First-principles data

At the HSE06 level, ordered Mg0.25Zn0.75Te0.5S0.25Se0.25 in Amm2 shows a directionally averaged hole effective mass (harmonic mean) of 0.317 m_e, a Hill shear modulus of 23.35 GPa, a Young's modulus (Voigt–Reuss–Hill average) of 61.01 GPa, a highest zone-center phonon frequency of the computed cell of 337.5 1/cm, a mixing energy relative to MgZn3S3Se and MgZn3Te3Se in the Amm2 structure of 0.177 meV per atom and a Hill-averaged Poisson ratio of 0.307.
At the PBEsol level, ordered Cs0.5Rb0.5ZnBi in P-3m1 shows an elastic stiffness coefficient c44 of 10.01 GPa, a Hill-averaged Poisson ratio of 0.249, a speed of sound (longitudinal, polycrystalline) of 2.666 km/s, a polycrystalline transverse sound velocity of 1.542 km/s and an elastic-constant Debye temperature TD of 153.4 K.
At the r2SCAN level, BiTlAg2Cl6 in R3 (+3% (0001) biaxial strain) shows a low-frequency dielectric constant of 14.6.
According to PBEsol, AlTlLi2Se4 in I-4 (-1% (001) biaxial strain) has a lowest optical-branch frequency at the BZ center (negative for an imaginary mode) of 53.05 1/cm, an average electronic part of the relative permittivity of 6.696 and a zero-frequency electronic refractive index (directional average) of 2.588.
According to HSE06, IrS2 in P42/mnm has a calculated bandgap of 0.00 eV. When IrS2 (Pnma) is measured, the optical gap is 0.9 eV (300 K, direct).
At the HSE06 level, CsBrF2 in Pnnm (at 6 GPa) shows a calculated bandgap of 4.99 eV.
According to rVV10, SnTi2S5Se in P3m1 (in the Hf2SnS5Se lattice) has a lowest optical-branch frequency at the BZ center (negative for an imaginary mode) of -93.26 1/cm.
At the PET-OMat-S (machine-learned potential) level, Pt3Pd3Co2 in Fmmm shows a bulk modulus B0 of 183 GPa.
According to PET-OMAD-S (machine-learned potential), Ru2MoHf3 in P4/mmm has an elastic stiffness coefficient c44 of 60.12 GPa, a Hill-averaged Poisson ratio of 0.318, a speed of sound (longitudinal, polycrystalline) of 4.496 km/s, a polycrystalline transverse sound velocity of 2.321 km/s and an elastic-constant Debye temperature TD of 301.4 K.
At the HSEsol level, CaMgAl in P-62m (remark: doubtful) shows a density of states N(E) averaged over approximately EF ± 0.2 eV of 0.447 states/eV per atom.
At the HSE06 level, GaAl7N8 in Cmmm (+1% biaxial strain in the (001) plane) shows a calculated minimum direct energy gap of 5.050 eV.
According to r2SCAN+D3(BJ)+SOC, TaPd5 in Cmmm (+2.4% biaxial strain in the (010) plane) has a cell volume per atom of 15.2 Å^3/atom.